First-principles data

At the r2SCAN meta-GGA level, ScCu₄Zn (#216) shows a calculated E_g of 0.0 eV.